We ran optB88-vdW//r²SCAN+rVV10 on the reaction C2H5O* + H* → EtOH at a full inhibitor layer of ethanol (bound by EtOH + OH* → C2H5O* + H2O; 3.4 per nm²) on native oxide of tungsten, modeled as amorphous WO3 with 4.1 OH per nm² (in-plane cell area 1.46 nm²) (remark: r2SCAN+rVV10 missed its lab check on layers' densities and losses; may be too low, as electrons probably enter the slab's coarsely sampled conduction band; one patch of a glass that a learned potential made) and found that its activation barrier is 0.25 eV, its reaction energy (to the adsorbed products) is 0.18 eV, its reaction energy (to the separated products) is 2.16 eV and its desorption energy of the gaseous product is 1.99 eV. When the etch step (*Si)(*SiH)SiF2 + HF(g) + NH3(g) → (*Si)SiF3 + *SiH2 + NH3(g) (HF breaking the Si-Si chain bond, with NH3 as the proton's relay; once the site has reacted with 1 HF) on H/Si(110) at a coverage of one H on every top-layer Si atom (A_cell = 1.25 nm²) is calculated with RPBE//r²SCAN+rVV10 (remark: r2SCAN+rVV10 missed its lab check on barriers), the activation barrier (from an intermediate) is 0.97 eV, the transition-state energy (relative to the separated reactants) is 0.81 eV, the reverse barrier (from the adsorbed products) is 0.93 eV and the overall barrier (largest rise from any state to a later one, desorption included) is 1.33 eV. We ran RPBE//r²SCAN+rVV10 on the etch step (*O)2SiF2 + FNO(g) → (*O)SiF3 + *ONO (FNO breaking the Si-O back bond) on α-quartz SiO2(0001) with 9.7 × 10¹⁴ F atoms/cm² (A_cell = 1.44 nm²) (remark: r2SCAN+rVV10 missed its lab check on barriers; a lower path may exist) and found that its activation barrier (from the adsorbed state) is 1.13 eV, its transition-state energy (relative to the separated reactants) is 1.28 eV, its reverse barrier is 0.35 eV and its overall barrier (largest rise from any state to a later one) is 1.34 eV. We ran r²SCAN+rVV10 on the reaction APTES → C9H22NO3Si* + H* (by C-H scission; APTES = (3-aminopropyl)triethoxysilane) on pristine W(110) (in-plane cell area 1.13 nm²) (remark: this method missed its lab check on barriers) and found that its activation barrier (from the adsorbed state) is 0.35 eV and its transition-state energy (relative to the separated reactants) is -2.54 eV. When the reaction O-H* + SiH3(NiPr2) → O-SiH3* + HNiPr2 (first ligand exchange) on hydroxylated ZnO (wurtzite) (0001), 5.6 bridging OH/nm^2 (in-plane supercell area 1.08 nm²) is calculated with HSE06-D3(BJ)//r²SCAN+rVV10 (remark: r2SCAN+rVV10 missed its lab check on barriers; a barrierless path may exist; other bonds change too; the polar slab has an unscreened field), the activation barrier (from the adsorbed state) is 0.32 eV and the overall barrier (largest rise from any state to a later one, desorption included) is 1.44 eV. When the etch step (*N)2SiF2 + H2O(g) → (*N)SiF2(OH) + *NH (H2O breaking the Si-N back bond; once the site has reacted with 1 HF; the site also has a dative bond to *NH2) on β-Si3N4(0001) with 6.0 NH2 and 6.0 NH per nm² (1.50 nm² cell) is calculated with r²SCAN+rVV10 (remark: this method missed its lab check on barriers; a higher saddle may lie on the way), the activation barrier (from the adsorbed state) is 1.01 eV, the transition-state energy (relative to the separated reactants) is 0.39 eV and the reverse barrier is 1.07 eV. When the reaction Si-H* + Hf(NEtMe)4 → Si-Hf(NEtMe)3* + HNEtMe (ligand exchange on a hydrogen-ended surface) on H:Si0.5Ge0.5(100)-2×1 (two H per dimer, one on each atom) (in-plane supercell area 1.22 nm²) is calculated with r²SCAN+rVV10 (remark: not checked against measurements; a lower path may exist; one random arrangement of the alloy), the activation barrier (from the adsorbed state) is 0.59 eV, the transition-state energy (relative to the separated reactants) is -0.27 eV, the reverse barrier (from the adsorbed products) is 0.32 eV and the overall barrier (largest rise from any state to a later one, desorption included) is 0.70 eV. When the ligand transfer F* + BCl3 → Cl* + BFCl2, which hands Cl to a top In atom (originally bonded to 3 O and 3 F) on fluorinated bixbyite In2O3(111) with 3.4 F/nm² (1.78 nm² slab cell) is calculated with rev-vdW-DF2//r²SCAN+rVV10 (remark: r2SCAN+rVV10 missed its lab check on barriers; a higher saddle may lie on the way; a lower path may exist; the barrier may be largely the molecule's release from another site), the activation barrier (from the adsorbed state) is 1.36 eV, the transition-state energy (relative to the separated reactants) is -0.11 eV, the reverse barrier (from the adsorbed products) is 0.97 eV and the overall barrier (largest rise from any state to a later one, desorption included) is 1.36 eV. We ran r²SCAN+rVV10 on the reaction C (adatom) + Si (top layer) → C (top layer) + Si (adatom) (an adatom's exchange into the top layer) on clean Si(001)-2×1 at an in-plane strain of +1.5% (in-plane supercell area 2.44 nm²) (remark: not checked against measurements; a bare dimer is flat rather than buckled in some state; on this stretched face a flat dimer may be lower) and found that its activation barrier (from the start of the path) is 1.01 eV, its reverse barrier is 1.40 eV and its overall barrier (largest rise from any state to a later one) is 1.01 eV. When the reaction O-H* + SiCl4 → O-SiCl3* + HCl (first ligand exchange) on hydroxylated anatase TiO2(001) surface with a terminal OH density of 4.7 nm⁻² (in-plane supercell area 1.28 nm²) is calculated with r²SCAN+rVV10 (remark: this method missed its lab check on barriers; a lower path may exist; a more strongly bound state lies off this path; the saddle covers only part of the step), the activation barrier (from the adsorbed state) is 0.70 eV and the overall barrier (largest rise from any state to a later one, desorption included) is 0.70 eV. When the reaction H* + H* → H2(g) (recombinative desorption) at the two atoms of one dimer (Si-H and Sn-H) on H-covered Si(001)-2×1 (in-plane supercell area 2.36 nm²) is calculated with HSE06-D3(BJ)//r²SCAN+rVV10 with a CCSD(T) cluster correction (remark: r2SCAN+rVV10 missed its lab check on barriers; a higher saddle may lie on the way; the surface rearranged as it relaxed), the activation barrier is 2.05 eV and the reverse barrier (from the adsorbed products) is 0.63 eV. When the reaction MoO2Cl* + H2 → MoHOCl(OH)* on amorphous Ta2O5 with 4.7 OH per nm², carrying the product of O-H* + MoO2Cl2 → O-MoO2Cl* + HCl (1.27 nm² cell) is calculated with rev-vdW-DF2//r²SCAN+rVV10 (remark: not checked against measurements; one patch of a glass that a learned potential made; the adsorbed and transition states count from slightly different forms of the surface; the precursor's own reaction is doubtful; the reference surface relaxed to a lower form; the slab has a lower form), the activation barrier (from the adsorbed state) is 1.56 eV. We ran rev-vdW-DF2//r²SCAN+rVV10 on the reaction Ru(PhEt)(Et-chd) → Ru(PhEt)* + Et-chd* (Ru(PhEt)(Et-chd) = (1-ethyl-1,4-cyclohexadiene)(ethylbenzene)ruthenium) on bare TiN(100) (1.16 nm² cell) (remark: r2SCAN+rVV10 missed its lab check on barriers; a lower path may exist; a lower, reacted state exists; crowded by its periodic images; other bonds change too; the saddle may be that of another motion) and found that its activation barrier (from the adsorbed state) is 1.40 eV. We ran ωB97M-V//r²SCAN+rVV10 on the reaction OH* + aniline → NHPh* + H2O on monoclinic ZrO2(-111), hydroxylated (4.5 bridging OH per nm²) (in-plane cell area 1.33 nm²) (remark: r2SCAN+rVV10 missed its lab check on barriers; includes a rearrangement of the surface) and found that its activation barrier (from the adsorbed state) is 0.52 eV. When the reaction Si-C + NH3 → Si-NH2 + H-C of one molecule with one Si-C bond in amorphous Si28B24N54C8H10 cell representing SiBCN with 8 at.% H (averaged over 3 representative bonds) is calculated with rev-vdW-DF2 on r²SCAN+rVV10 geometries (remark: barely checked against measurements; the glass is a bond-switching model; this glass's gap and easiest reactions may be those of defects; probably about 0.2 eV too low, to judge by coupled cluster on molecules; many such bonds gave no path; at some sites the attacked bond doesn't fully break; the search may have missed a lower form; at some sites a higher saddle may lie on the way; at some sites the H passes by way of another atom; at some sites it includes the molecule's move from another atom, where it may react more easily), the activation barrier (from the molecule's lowest state beside the bond) is 2.71 eV. When the reaction SiMe3(OMe) → SiMe3* + OMe* (SiMe3(OMe) = methoxytrimethylsilane) on pristine Ru(0001) (in-plane cell area 1.01 nm²) is calculated with r²SCAN+rVV10 (remark: this method missed its lab check on barriers; from a constrained structure, not a true saddle), the activation barrier (from the adsorbed state) is 0.76 eV and the transition-state energy (relative to the separated reactants) is -0.29 eV.